{"formula": "AlSnTaO6", "sg": "P-421m", "xc": "r2SCAN+rVV10", "volume per atom [A^3/atom]": 10.8}
{"formula": "DyFe3Co2", "sg": "P6/mmm, no. 191", "xc": "r2SCAN meta-GGA", "volume per atom [A^3/atom]": 14.4}
{"formula": "Cu2TiO3(SeO3)", "sg": "C2/m, no. 12", "xc": "r2SCAN+rVV10", "volume per atom [A^3/atom]": 12.6}
{"formula": "MgZnBeO3", "sg": "Cc, no. 9", "xc": "r2SCAN meta-GGA", "volume per atom [A^3/atom]": 9.7}